Computed values

the gas-phase dissociative electron attachment e⁻ + NbFCl3 → NbFCl2⁻ + Cl | B2GP-PLYP-D3(BJ)//ωB97X-D3(BJ) (remark: not checked against measurements) | thermodynamic threshold (T = 0 K) 2.43 eV
gas-phase dissociation Re(O)Me⁺ → ReO⁺ + CH3 | ωB97M-V//ωB97X-D3(BJ) (remark: not checked against measurements; a ground state's spin is unsure) | dissociation energy D_0 3.51 eV
dissociative electron ionisation of an isolated RuOF<sub>3</sub> molecule giving neutral RuOF<sub>2</sub>, F⁺ and 2 outgoing electrons | ωB97M-V//ωB97X-D3(BJ) (remark: not checked against measurements) | thermodynamic threshold (T = 0 K) 20.36 eV
clean copper (111) surface, reaction HfCp(NMe2)3 → C11H22HfN3* + H* (by C-H scission; HfCp(NMe2)3 = (cyclopentadienyl)tris(dimethylamido)hafnium) at a full inhibitor layer of pyrrole (bound by pyrrole → C4H4N* + ½ H2; 4.0 per nm²), less one molecule per cell,, 1.48 nm² cell | optB88-vdW//r2SCAN+rVV10 (remark: not checked against measurements; a product has no bond to the surface, and might desorb) | energy change of reaction from isolated reactants to adsorbed products -0.86 eV
ZrO<sub>2</sub> (Pca2<sub>1</sub>), Ta<sub>Zr</sub> defect | DD-RSH-CAM | closest tantalum–oxygen distance, charge state +1 1.91 angstrom | Ta dopant offset from the lattice site at q = +1 0.02 angstrom | closest tantalum–oxygen distance, charge state 0 2.00 angstrom | Ta dopant offset from the lattice site at q = 0 0.04 angstrom | closest tantalum–oxygen distance, charge state -1 2.12 angstrom | Ta dopant offset from the lattice site at q = -1 0.05 angstrom
aminated monoclinic HfO2(001), with 3.8 bridging NH2 and 3.8 bridging OH per nm², after adsorbing 7.6 HCl per nm², removal of one surface atom as H2O(g), 1.05 nm² cell | RPBE//r2SCAN+rVV10 (remark: not checked against measurements; a rebuilt layer, which a real surface needn't reach; an upper bound; the starting surface has a lower form) | energy cost of removal at the easiest site found, with any ligands abstracted from the surface 0.74 eV
the reaction NH2* + O* → NH* + OH* on Ru(10-11) | RPBE//rev-vdW-DF2 (remark: the barrier may be too low, as DFT didn't follow the whole path) | E<sub>act</sub> vs. separately adsorbed reactants 0.99 eV
InAs (P6<sub>3</sub>mc), I2-type BSF on (0001) | PBEsol on r2SCAN geometries | fault energy per unit area -32.0 mJ/m²
diamond cubic Si, Y<sub>i</sub> defect, net spin 1 μB at charge +2 and 2 μB at charge +1 | HISS (remark: the spin is unsure; this method missed its lab check) | (2+/+) thermodynamic transition level above the valence band edge 0.85 eV | (2+/+) thermodynamic transition level below the conduction band edge 0.57 eV
gaseous MoF2⁻, sextet, anion of: molybdenum difluoride | ωB97X-D3(BJ) (remark: a ground state's spin is unsure) | ZPE correction 0.068 eV
low-density amorphous InGaZnO<sub>4</sub> (4.75 g/cm³), In atom (bonded to 6 O and 1 H; to 6 O without the defect; 2.27 Å from the defect) at interstitial H (charge -1; as H on metal; nearest metals In at 1.9 Å, Zn at 1.9 Å, In at 2.3 Å, Ga at 3.1 Å and In at 3.3 Å) | r²SCAN (remark: such values missed their lab check, which had only other elements; a learned potential made the glass; usually not the lowest form at this charge; includes a lasting rearrangement of the glass) | ¹¹⁵In quadrupolar coupling constant C_Q -263 MHz | η<sub>Q</sub> 0.36
MgO (Fm-3m), recoiling O atom, bonded to 6 Mg, 184-atom cell at 0 K, kicked along [-0.38 0.53 1], 33° from pointing at a bonded neighbour, on a line that passes 1.1 Å from the Mg atom 1.8 Å ahead, one trajectory after a recoil of 35.7 eV | r2SCAN molecular dynamics | E<sub>pot</sub>(t = 2.71 fs) − E<sub>pot</sub>(perfect crystal) 2.27 eV | E<sub>pot</sub>(t = 3.8 fs) − E<sub>pot</sub>(perfect crystal) 4.84 eV | E<sub>pot</sub>(t = 5.49 fs) − E<sub>pot</sub>(perfect crystal) 10.19 eV | E<sub>pot</sub>(t = 8.62 fs) − E<sub>pot</sub>(perfect crystal) 13.32 eV | E<sub>pot</sub>(t = 12.32 fs) − E<sub>pot</sub>(perfect crystal) 13.74 eV | E<sub>pot</sub>(t = 19.3 fs) − E<sub>pot</sub>(perfect crystal) 18.00 eV
the aqueous cleavage of the Si-Si bond of Si(BH3⁻)(SiH3)(OH)-SiH3 (a cluster model of silicon with boron) by OH⁻, 3 further explicit waters, etchant at 1 mol/L, associative path | r2SCAN-D4/SMD//B3LYP-D4 (remark: this method missed its lab check; continuum solvation is poor at so high a charge) | free energy of activation ΔG<sub>act</sub> (25 °C, max. rise from reactants or any prior minimum) 73.8 kJ/mol | log10 of the per-bond transition state theory rate in s⁻¹ at 25 °C in 1 M etchant -0.1
second intermediate in the aqueous cleavage of the Ge-Ge bond of GeH(OH)2-GeH3 (a cluster model of germanium) by HF2⁻, 3 further explicit waters, etchant at 1 mol/L, associative path; at this point: with the bond broken and a new group on the center | B3LYP-D4/C-PCM | length of the Ge–Ge bond to the leaving group 4.113 angstrom | new Ge–F bond length 1.773 angstrom | angle between the newly bound group and the leaving group at the reaction center 151 °
gas-phase dissociation Si(nPr)F2 → SiF2 + nPr | B2GP-PLYP-D3(BJ)//ωB97X-D3(BJ) (remark: not checked against measurements) | bond dissociation energy (BDE) at 0 K 1.64 eV
Mo3Al (Pm-3n), free-standing 0.79 nm diameter [100] nanowire, 16 atoms per repeat, as Al4Mo12 | PBEsol on rescaled r2SCAN geometries | largest atomic moment, m<sub>max</sub> 0.22 μ_B | minimum local magnetic moment (negative if antiparallel to the largest) -0.01 μ_B | sum of local magnetic moments per 16-atom cell 1.02 μ_B
gas-phase reaction Si(CH3)3(NHSi(CH3)3) + Si(NH2)(OSiH3)3 → Si(CH3)3(NHSi(OSiH3)3) + Si(CH3)3(NH2), second reactant: a molecular model of an amino group on oxide; surface modeled: silicon oxynitride | PBE0-D3(BJ)//ωB97X-D3(BJ) (remark: not checked against measurements) | heat of reaction ΔH at 298 K -7.1 kJ/mol
aqueous cleavage of the Ge-Si bond of Ge(OSiH3)(SiH3)2-SiH3 (a cluster model of SiGe under its native oxide) by F⁻, 3 further explicit waters, etchant at 1 mol/L, associative path | ωB97M-V/SMD//B3LYP-D4 (remark: this method missed its lab check) | free energy of the pre-reaction complex with respect to the isolated reactants at 25 °C 11.4 kJ/mol | ΔG(INT1, adduct) at 25 °C relative to separated reactants 20.2 kJ/mol | second-intermediate free energy referenced to the free reactants (bond broken, entering group bonded to the centre, 25 °C) 139.5 kJ/mol | Gibbs free energy of TS3 (H transfer) relative to the separated reactants at 25 °C 144.8 kJ/mol | product-complex free energy at 25 °C, referenced to the free reactants 5.7 kJ/mol
H-covered AlN(0001)-2×2 with N adatoms, neutral Ga atom on Al's site, 1.00 nm² cell | RPBE//r2SCAN+rVV10 (remark: r2SCAN+rVV10 missed its lab check) | segregation energy from the fifth atomic layer to the top atomic layer (a covered site) (negative if favourable) -0.40 eV | segregation energy from the fifth atomic layer to the top atomic layer (a site that bears an adatom) (negative if favourable) -0.23 eV | segregation energy from the fifth atomic layer to the third atomic layer (negative if favourable) -0.28 eV
Al (Fm-3m), isolated 1.15 nm thick (111) slab, 5 atomic layers, with 7.3 N atoms/nm² adsorbed in an ordered layer on the top face, 300 K, current along [10-1] | RPBE on rescaled r2SCAN geometries (remark: not checked against measurements) | conductance per unit width in the ballistic limit (Fermi energy shifted by -0.2 eV) 10.0 G₀/nm | conductance per unit width in the ballistic limit (Fermi energy shifted by -0.1 eV) 10.8 G₀/nm | conductance per unit width in the ballistic limit (Fermi energy shifted by +0.1 eV) 11.1 G₀/nm | conductance per unit width in the ballistic limit (Fermi energy shifted by +0.2 eV) 10.6 G₀/nm
α-Ga<sub>2</sub>O<sub>3</sub>, As<sub>Ga</sub> defect, charge +2 | r²SCAN | on-site force constant of As along the softest direction 31.0 eV/Å² | on-site force constant of As along the intermediate principal axis 34.6 eV/Å² | maximum principal value of the onsite force-constant tensor Φ<sub>ii</sub> of the arsenic atom 34.6 eV/Å²
neutral Si atom interacting with a neutral W atom in vacuum, lowest electronic state found | scalar-relativistic r2SCAN | E(next) − E(lowest) for the electron configurations found at R = 0.45 Å 0.10 eV | E(next) − E(lowest) for the electron configurations found at R = 1 Å 0.13 eV | E(next) − E(lowest) for the electron configurations found at R = 1.1 Å 0.95 eV | E(next) − E(lowest) for the electron configurations found at R = 1.2 Å 0.02 eV | E(next) − E(lowest) for the electron configurations found at R = 1.3 Å 0.31 eV | E(next) − E(lowest) for the electron configurations found at R = 1.5 Å 0.47 eV
wurtzite GaN with Nd on 8.33% of the cation sites, stress-free, one quasi-random Ga44Nd4N48 cell, single domain | r²SCAN (remark: the same calculation in r2SCAN+rVV10 missed its lab check) | piezoelectric strain constant d<sub>33</sub> 3.9 pm/V | piezoelectric strain constant d<sub>31</sub> -1.9 pm/V | piezoelectric strain constant d<sub>15</sub> -3.7 pm/V | film piezoelectric modulus d33,f under substrate clamping, along c 2.69 pm/V
aqueous conversion of [Ni(HO2)2(H2O)4] (octahedral, triplet, ligand bound by 2 O, protonated at O ×2) to [Ni(HO2)(H2O2)(OH)(H2O)3] (octahedral, triplet, ligand bound by 2 OH, protonated at O and coordinated O ×2), balanced by liquid water; ligand, in any protonation state: peroxide | ωB97M-V/SMD//B3LYP-D4 with no outer waters (remark: not checked against measurements) | standard Gibbs free energy change at 25 °C 7.5 kJ/mol
atomic O adsorbed on Al-terminated RuAl(100) precovered with 14.0 O per nm², 1.07 nm² cell | optB88-vdW//rev-vdW-DF2 (remark: the same calculation in rev-vdW-DF2 missed its lab check on clean surfaces; the surface itself rearranges; the layer rearranges into a lower form than its reference; may include a further rebuilding of the surface) | energy of formation from H<sub>2</sub>O(g) and H<sub>2</sub>(g) -1.77 eV | ΔE<sub>ads</sub> relative to the clean surface (positive = weaker adsorption) -0.47 eV
hydroxylated wurtzite ZnO(0001) with 5.6×10¹⁴ cm⁻² bridging OH groups, reaction O-H* + MoO2Cl2 → O-MoO2Cl* + HCl (first ligand exchange), 1.08 nm² cell | r2SCAN+rVV10 (remark: the polar slab has an unscreened field) | transition-state Bader charge of the reacting H atom 0.56 e | transition-state Bader charge of the reacting Mo atom 2.58 e | transition-state Bader charge of the reacting Cl atom -0.69 e
La-substituted InGaZnO<sub>4</sub> (R3m, 25% of the Zn sublattice, 3.1×10²¹ cm⁻³), crystal with Ga and Zn in separate layers, periodic array of neutral dopants, at the undoped r2SCAN lattice, no spin-orbit coupling | TASK on r2SCAN geometries (remark: not checked against measurements) | electron Fermi energy referenced to the conduction band edge 1.804 eV
dissociation of SiCl<sub>3</sub>N(C(CH<sub>3</sub>)(NCH<sub>3</sub>))(CH<sub>3</sub>)* into Me-amd* and SiCl<sub>3</sub>* on the Ni-terminated δ-Ni<sub>2</sub>Si(100) surface (axes b < a < c), Me-amd: N,N'-dimethylacetamidinate | harmonic transition-state theory on r2SCAN+rVV10//rev-vdW-DF2 (remark: the same calculation in rev-vdW-DF2 missed its lab check on barriers; a lower, chelated state may have been missed; DFT didn't follow the whole path; further bonds break past the saddle) | log10 of the forward rate constant in s⁻¹ at 200 °C 8.6 | log10 of the forward rate constant in s⁻¹ at 300 °C 9.2 | log10 of the forward rate constant in s⁻¹ at 400 °C 9.6
clean (100) surface of TiC, reaction BuSH → SBu* + H* (by S-H scission; BuSH = butanethiol), 1.21 nm² cell, gas at 10 Pa | transition-state theory on rev-vdW-DF2//r2SCAN+rVV10 (remark: this method missed its lab check on sticking probabilities) | Arrhenius E<sub>a</sub> of the reaction from the adsorbed state at 250 °C 0.22 eV | base-10 logarithm of the unimolecular rate constant from the adsorbed state in s⁻¹ at 250 °C 10.5 | log10 of the backward rate constant (s⁻¹) at 250 °C 5.2 | log10(r<sub>fwd</sub> / s⁻¹) per site at 250 °C, reverse reaction neglected 4.4
gas-phase reaction GeH3(OiPr) → GeH2(OiPr) + H | r2SCAN-D4//PBE0-D3(BJ) | bond strength as the dissociation enthalpy at T = 298 K 330.0 kJ/mol
indium zinc oxide (amorphous, 5 In per 1 Zn), Zn atom (bonded to 5 O; 3.50 Å from the defect) at an O vacancy holding one H (charge +1; as H on metal; the missing O was bonded to 3 In; nearest metals In at 2.1 Å, In at 2.3 Å, In at 2.5 Å, In at 3.1 Å and In at 3.2 Å) | r²SCAN (remark: such values missed their lab check; a learned potential made the glass) | nuclear quadrupole coupling constant C_Q of ⁶⁷Zn 32.1 MHz | η<sub>Q</sub> 0.81
aqueous [Ru(NH<sub>3</sub>)<sub>4</sub>(OH)(H<sub>2</sub>O)]⁺ ion, octahedral, singlet | ωB97M-V/SMD//B3LYP-D4 with no outer waters | lowest Wiberg bond order from Ru to ammonia 0.35 | highest Wiberg bond order from Ru to ammonia 0.42 | ruthenium–hydroxo Wiberg bond order (WBO) 0.34 | Wiberg bond index between ruthenium and the aqua ligand 0.22